DFT results

* cleavage of AlH(CH$_3$)$_2$I* into AlH(CH$_3$)$_2$* and I* on the Al/Cu-terminated (101) surface of θ-phase CuAl$_2$: optB88-vdW//rev-vdW-DF2 (remark: the same calculation in rev-vdW-DF2 missed its lab check; a bond is so stretched that an adsorbate may be little more than its pieces; the barrier may be far too high, as the path may not begin at the reactant's lowest pose) reaction barrier measured from the adsorbed reactant 0.32 eV
* reaction Ni(CH3N(CH3)CH2CHN(CH3)CH3)Cl2* → NiCl2* + CH3N(CH3)CH2CHN(CH3)CH3* on Ni-terminated δ-Ni2Si(100) (axes b < a < c): r²SCAN+rVV10//rev-vdW-DF2 (remark: the same calculation in rev-vdW-DF2 missed its lab check) reaction barrier measured from the adsorbed reactant 0.17 eV
* reaction AlH3(N(CH3)3)* → AlH2(N(CH3)3)* + H* on Al-terminated RuAl(100) precovered with 1.9 chd per nm², 1.61 nm² cell, chd: 1,3-cyclohexadiene: rev-vdW-DF2 (remark: this method missed its lab check on clean surfaces' barriers) reaction barrier measured from the adsorbed reactant 0.75 eV, E$_a$,app (from the gas-phase reactant) -1.54 eV
* the reaction CH3OH* → CH3* + OH* on Ru(10-15) precovered with 1.2 dmbd per nm², 1.69 nm² cell, dmbd: 2,3-dimethylbutadiene: RPBE//rev-vdW-DF2 reaction barrier measured from the adsorbed reactant 1.46 eV, reverse activation energy relative to the separately adsorbed products 2.85 eV, E$_a$,app (from the gas-phase reactant) 1.16 eV
* SiH$_2$Cl$_2$(a) → SiH$_2$Cl(a) + Cl(a) on Si-terminated Mo$_3$Si(110) predosed to a coverage of 5.9 I atoms/nm², 1.35 nm² cell: r²SCAN+rVV10//rev-vdW-DF2 (remark: the same calculation in rev-vdW-DF2 missed its lab check on clean surfaces' barriers; an adsorbed state may be short-lived; the saddle has no imaginary mode on a rigid slab; the layer rearranges into a higher form than its reference, and a lower one may exist; DFT didn't follow the whole path) reaction barrier measured from the adsorbed reactant 2.01 eV
* reaction Al(CH3CH(CH2)CH3)2(dmap)* → Al(CH3CH(CH2)CH3)(dmap)* + CH3CH(CH2)CH3* on Al-terminated NiAl(100), dmap: 1-dimethylamino-2-propoxide: RPBE//rev-vdW-DF2 reaction barrier measured from the adsorbed reactant 0.36 eV, E$_a$,app (from the gas-phase reactant) 0.02 eV
* reaction CN* → C* + N* on Al-terminated D023-ZrAl3(110): RPBE//rev-vdW-DF2 reaction barrier measured from the adsorbed reactant 1.69 eV
* SiH$_2$OH* dissociation to SiH$_2$* + OH* on Mo$_5$Si$_3$(110)-Si: RPBE//rev-vdW-DF2 reaction barrier measured from the adsorbed reactant 0.90 eV
* reaction Rh(acac)(cod)* → Rh(cyclo[CCH2CH2CHCHCH2CH2CH])(acac)* + H* on Rh(211) precovered with 4.5 Si per nm², 1.78 nm² cell, acac: acetylacetonate, cod: 1,5-cyclooctadiene: RPBE//rev-vdW-DF2 reaction barrier measured from the adsorbed reactant 1.14 eV, E$_a$,app (from the gas-phase reactant) 0.93 eV
* CHNH$_2$* dissociation to NH$_2$* + CH* on Ni$_2$Al$_3$(10$\bar{1}$1)-Al: optB88-vdW//rev-vdW-DF2 (remark: the same calculation in rev-vdW-DF2 missed its lab check) reaction barrier measured from the adsorbed reactant 0.85 eV
* the reaction SiOCH(CH3)2* → CH3CH(CH3)O* + Si* on Si/Ti-terminated Ti5Si3(0001): r²SCAN+rVV10//rev-vdW-DF2 (remark: the same calculation in rev-vdW-DF2 missed its lab check; run without spin, with rev-vdW-DF2's change with spin added; the program warned about an electronic state) reaction barrier measured from the adsorbed reactant 0.41 eV
* reaction Ir(EtCp)(chd)* → Ir(cyclo[CH2CHCHCHCHCH])(EtCp)* + H* on Ir(111) precovered with 1.2 (EtCp) per nm², 1.61 nm² cell, chd: 1,3-cyclohexadiene: optB88-vdW//rev-vdW-DF2 (remark: the same calculation in rev-vdW-DF2 missed its lab check on clean surfaces' barriers) reaction barrier measured from the adsorbed reactant 0.68 eV, ΔE$_{TS}$ relative to the clean surface (gas-phase reference for both) 0.36 eV
* elementary step MoO$_2$Cl$_2$* → MoO$_2$Cl* + Cl* on B-covered Mo(321) with 16.2 preadsorbed B atoms per nm², 1.11 nm² cell: optB88-vdW//rev-vdW-DF2 (remark: the same calculation in rev-vdW-DF2 missed its lab check on clean surfaces' barriers; it may split as it lands; the barrier may be far too high, as the path may not begin at the reactant's lowest pose; the search may have missed a lower arrangement of the layer) reaction barrier measured from the adsorbed reactant 0.64 eV
* reaction TiCpCl3* → TiCl3* + (Cp)* on Al-terminated γ-TiAl(110) precovered with 19.0 Ti per nm², 1.37 nm² cell: RPBE//rev-vdW-DF2 (remark: the surface itself rearranges; the layer rearranges into a lower form than its reference; an adsorbed state may be short-lived; it may split as it lands; the barrier may be far too high, as the path may not begin at the reactant's lowest pose; the path may rise further; only an estimate, as no saddle converged) reaction barrier measured from the adsorbed reactant 0.83 eV
* the reaction CHCC* → CH* + C2* on Sc/Si-terminated ScSi(010) (axes c < a < b): optB88-vdW//rev-vdW-DF2 (remark: the same calculation in rev-vdW-DF2 missed its lab check) reaction barrier measured from the adsorbed reactant 1.41 eV
* reaction Co(iPr-amd)2* → Co(iPr-amd)* + iPr-amd* on Si-terminated CoSi2(111) precovered with 6.1 H per nm², 1.49 nm² cell, iPr-amd: N,N'-diisopropylacetamidinate: RPBE//rev-vdW-DF2 (remark: the barrier may be far too high, as the path may not begin at the reactant's lowest pose; a lower path may have been missed; may be bound too weakly, as this method favours another spin; the reactant is unbound in this method, so this means little) reaction barrier measured from the adsorbed reactant 0.90 eV
* elementary step Al(CH$_3$)$_2$ClI* → Al(CH$_3$)$_2$Cl* + I* on the Al/Cu-terminated η2-CuAl(001) surface, with cell axes ordered b < c < a: rev-vdW-DF2 (remark: this method missed its lab check) reaction barrier measured from the adsorbed reactant 0.42 eV
* the reaction cyclo[C(CH3)(NCH3)N(CH3)Si]* → SiC(CH3)(NCH3)2* on Ni/Si-terminated NiSi(010) (axes b < a < c): r²SCAN+rVV10//rev-vdW-DF2 (remark: the same calculation in rev-vdW-DF2 missed its lab check; a bond is so stretched that an adsorbate may be little more than its pieces; the barrier may be far too high, as the path may not begin at the reactant's lowest pose) reaction barrier measured from the adsorbed reactant 0.63 eV
* the reaction SiH3CH3* → SiH2CH3* + H* on Si-terminated C54-TiSi2(111) precovered with 8.8 Br per nm², 1.36 nm² cell: optB88-vdW//rev-vdW-DF2 (remark: the same calculation in rev-vdW-DF2 missed its lab check on clean surfaces' barriers; the surface itself rearranges; an adsorbed state may be short-lived; the layer has a lower arrangement that the search missed; the search may have missed a lower arrangement of the layer; may include a further rebuilding of the surface; the layer is metastable) reaction barrier measured from the adsorbed reactant 1.07 eV
* elementary reaction WOF$_4$* → WF$_4$* + O* on Si-terminated WSi$_2$(112) (tetragonal phase) at a preadsorbed Si coverage of 14.5 nm⁻², 1.24 nm² cell: rev-vdW-DF2 (remark: this method missed its lab check on clean surfaces' barriers; an adsorbed state may be short-lived; the search may have missed a lower arrangement of the layer; only an estimate, as no saddle converged) reaction barrier measured from the adsorbed reactant 0.46 eV
* SiH$_3$Cl* → SiH$_3$* + Cl* step on TaSi$_2$(10$\bar{1}$2) with Si termination and 9.2 Cl per nm² preadsorbed, 1.53 nm² cell: r²SCAN+rVV10//rev-vdW-DF2 (remark: the same calculation in rev-vdW-DF2 missed its lab check on clean surfaces' barriers; the surface itself rearranges; the layer rearranges into a lower form than its reference; the layer has a lower arrangement that the search missed; the barrier may be too high, as the path starts above the reactants' lowest state; counts from the reactant's rearranged layer; the top may be too high, as its layer is in a higher form than the reactant's; may include a further rebuilding of the surface; the layer is metastable) reaction barrier measured from the adsorbed reactant 2.98 eV
* surface reaction SiBr$_2$Cl(a) → SiBr$_2$(a) + Cl(a) on the Si termination of HfSi(210) (unit cell axes b < c < a): rev-vdW-DF2 (remark: this method missed its lab check) reaction barrier measured from the adsorbed reactant 0.16 eV
* cleavage of SiH$_3$Cl* into SiH$_3$* and Cl* on CsCl-structured RuSi(110) with Ru/Si termination and 13.4 preadsorbed O per nm², 0.97 nm² cell: RPBE//rev-vdW-DF2 (remark: the surface itself rearranges; the layer rearranges into a lower form than its reference; it may split as it lands; the layer has a lower arrangement that the search missed; the barrier may be too high, as the path starts above the reactants' lowest state; counts from the reactant's rearranged layer; the top may be too high, as its layer is in a higher form than the reactant's; may include a further rebuilding of the surface; the reactant is unbound in this method, so this means little) reaction barrier measured from the adsorbed reactant 3.09 eV
* reaction SiH$_3$CH$_3$* → SiH$_2$CH$_3$* + H* on Si-terminated IrSi(011) (axes b < a < c) precovered with 5.1 F per nm², 1.57 nm² cell: RPBE//rev-vdW-DF2 (remark: it may split as it lands) reaction barrier measured from the adsorbed reactant 0.22 eV
* reaction Co(acac)2* → Co(acac)* + acac* on Co/Si-terminated CoSi(100) precovered with 10.2 H per nm², 1.56 nm² cell, acac: acetylacetonate: optB88-vdW//rev-vdW-DF2 (remark: the same calculation in rev-vdW-DF2 missed its lab check on clean surfaces' barriers; DFT didn't follow the whole path) reaction barrier measured from the adsorbed reactant 1.64 eV, E$_a$,app (from the gas-phase reactant) -0.12 eV
* MoCl$_4$* → MoCl$_3$* + Cl* on H-precovered, Si-terminated tetragonal MoSi$_2$(112) (7.3 H/nm²), 1.24 nm² cell: rev-vdW-DF2 (remark: this method missed its lab check on clean surfaces' barriers; the layer rearranges into a higher form than its reference, and a lower one may exist) reaction barrier measured from the adsorbed reactant 0.21 eV, E$_a$,app (from the gas-phase reactant) -1.91 eV, ΔE$_{TS}$ relative to the clean surface (gas-phase reference for both) 0.74 eV
* SiHCl$_3$* → SiHCl$_2$* + Cl* on NbSi$_2$(10$\bar{1}$2), Si-terminated, 3.9 N(CH$_3$)$_2$ nm⁻² precoverage, 1.53 nm² cell: RPBE//rev-vdW-DF2 (remark: the barrier may be too low, as DFT didn't follow the whole path; the reactant is unbound in this method, so this means little) reaction barrier measured from the adsorbed reactant 2.02 eV
* SiCl$_2$(CH$_3$)$_2$* → SiCl$_2$CH$_3$* + CH$_3$* on Ni(111): rev-vdW-DF2 (remark: this method missed its lab check; only an estimate, as no saddle converged; further bonds break past the saddle) reaction barrier measured from the adsorbed reactant 0.43 eV, E$_a$,app (from the gas-phase reactant) -0.11 eV
* splitting of an adsorbed C$_2$H$_6$ molecule into 2 CH$_3$ adspecies on Pt(111): r²SCAN+rVV10//rev-vdW-DF2 (remark: the same calculation in rev-vdW-DF2 missed its lab check) reaction barrier measured from the adsorbed reactant 2.25 eV, E$_a$,app (from the gas-phase reactant) 1.87 eV
* Mo(NH$_2$)(PF$_3$)$_4$_ads → Mo(PF$_3$)$_4$_ads + NH$_2$_ads on Mo$_2$N(001) (β phase, Mo/N surface termination): rev-vdW-DF2 (remark: this method missed its lab check; only an estimate, as no saddle converged) reaction barrier measured from the adsorbed reactant 1.00 eV
* the reaction Ti(N(CH3)2)2Cl2* → Ti(N(CH3)2)Cl2* + N(CH3)2* on Al-terminated Al3Ti(110) precovered with 2.9 CH3CH(CH2)CH3 per nm², 1.4 nm² cell: r²SCAN+rVV10//rev-vdW-DF2 (remark: the same calculation in rev-vdW-DF2 missed its lab check on clean surfaces' barriers; the layer rearranges into a higher form than its reference, and a lower one may exist; the search may have missed a lower arrangement of the layer) reaction barrier measured from the adsorbed reactant 0.77 eV, E$_a$,app (from the gas-phase reactant) -0.57 eV, ΔE$_{TS}$ relative to the clean surface (gas-phase reference for both) 1.03 eV
* reaction Hf(cyclo[CCHCHCHCH])CpCl* → Hf(cyclo[CCHCHCHCH])(Cp)* + Cl* on Hf/N-terminated HfN(100): rev-vdW-DF2 (remark: this method missed its lab check) reaction barrier measured from the adsorbed reactant 0.99 eV